Computed values

Crystal  Space group  Method  Remark  Electron effective mass [electron masses]
BiSnSbTe4  R3m, rhombohedral  rVV10  doubtful: the gap is so narrow that the bands may be inverted  0.11
NaLuTe2  R-3m  LMBJ  -  0.48
InGaAl2Sb4  Amm2, orthorhombic  TASK  -  0.10
Ba6Bi2SbBr3  C2/m  GGA-PBEsol  doubtful  0.37
SrPb2SnTe4  P4/mmm, tetragonal  r²SCAN+rVV10  -  0.15
NaLi4NBr2  R-3m, rhombohedral  r²SCAN  -  0.35
NaLi3TiS4  P-43m, cubic  r²SCAN  doubtful  2.34
Zn3CdS2Se2  Cm  vdW-DF2  -  0.08
Pb4SSeTe2  R3m  HLE17  doubtful  0.21
PbHg2MgTeS3  P1, triclinic  r²SCAN  doubtful  0.42
BeZn3SeTeS2  Pmm2, orthorhombic  GGA-PBEsol  -  0.21
KRb2CuO2  I4/mmm, tetragonal  r²SCAN  -  1.15